First-principles data

| Formula | Symmetry | Method | Density of states within about 0.2 eV of the Fermi energy [states/eV per atom] |
|---|---|---|---|
| Ta4W2Ru3 | P-3m1 | HSE | 0.657 |